{"formula": "wurtzite gallium nitride", "case": "complex of Fe incorporated on the Ga sublattice and As incorporated on the N sublattice, charge -1, spin 2, about C1 symmetry, nucleus: Ga with 4 N at 1.90 to 1.96 Å, 3.26 Å from the atom with the most spin", "xc": "HSE", "remark": "the isotropic part lacks core polarization", "isotropic ⁶⁹Ga hyperfine coupling a [MHz]": 9.90, "axial ⁶⁹Ga hyperfine coupling b (A∥ = a + 2b) [MHz]": 0.73}